Computed values

GW (G0W0@PBE) predicts that wurtzite ZnO in P63mc has a calculated energy gap of 2.0 eV. Experimentally, ZnO (P63mc) has a band gap of 3.2 eV (300 K).